Simulation summary

Cl-passivated Ge(100)-(2×1), one Cl per dimer atom, with 3.1 O per nm² adsorbed (periodic surface cell, 1.28 nm² in area) was studied in RPBE//r2SCAN+rVV10 (remark: a rebuilt layer, which a real surface needn't reach; r2SCAN+rVV10 missed its lab check on level shifts), where its shift of the vacuum level from the unmodified surface, relative to the potential deep in the slab equals 0.09 eV.